Calculated properties

[PET-OMat-S (machine-learned potential)] Li3ScGa2S6, 2D form: mean in-plane Young's modulus of the sheet = 18.72 N/m